First-principles data

formula; space group; functional; result
intermetallic Mg2NiPdGa4; No. 38; DFT (r2SCAN); "interband contribution to ε_2 at 0.5 eV 80; interband contribution to ε_2 at 0.75 eV 51; interband contribution to ε_2 at 1 eV 33; interband contribution to ε_2 at 1.25 eV 26; interband contribution to ε_2 at 1.5 eV 20; interband contribution to ε_2 at 2 eV 14"
Ca2Pd6SiB; R-3m; DFT (r2SCAN); "interband contribution to ε_2 at 0.5 eV 72; interband contribution to ε_2 at 0.75 eV 42; interband contribution to ε_2 at 1 eV 27; interband contribution to ε_2 at 1.25 eV 19; interband contribution to ε_2 at 1.5 eV 12; interband contribution to ε_2 at 2 eV 19"
vanadium nickel silicide VNi15Si4; No. 123; DFT (r2SCAN); "interband contribution to ε_2 at 3 eV 12; interband contribution to ε_2 at 5 eV 7.5"
intermetallic Ba2CaIr; No. 71; r2SCAN+rVV10; "interband contribution to ε_2 at 0.5 eV 18; interband contribution to ε_2 at 0.75 eV 23; interband contribution to ε_2 at 1 eV 21; interband contribution to ε_2 at 1.25 eV 15; interband contribution to ε_2 at 1.5 eV 13; interband contribution to ε_2 at 2 eV 8.7"
intermetallic Mg3Ag3Zn2; No. 71; DFT (r2SCAN); "interband contribution to ε_2 at 3 eV 7.6; interband contribution to ε_2 at 5 eV 2.0"
intermetallic MgGa7; No. 225; DFT (r2SCAN); "interband contribution to ε_2 at 3 eV 5.2; interband contribution to ε_2 at 5 eV 1.3"
HfZr3W8; R3m; DFT (r2SCAN); "interband contribution to ε_2 at 3 eV 19; interband contribution to ε_2 at 5 eV 12"
Zr8Zn; I4/mmm; DFT (r2SCAN); "interband contribution to ε_2 at 3 eV 17; interband contribution to ε_2 at 5 eV 7.0"